Calculations on the reaction SiH4* → SiH3* + H* on Ru(0001) precovered with 7.9 O per nm² (1.02 nm² cell) with optB88-vdW//rev-vdW-DF2 (remark: the same calculation in rev-vdW-DF2 missed its lab check on clean surfaces' barriers; it may split as it lands; the top lies below the separated reactants or products) yield an activation energy (E_a) relative to the adsorbed reactant state of -0.02 eV.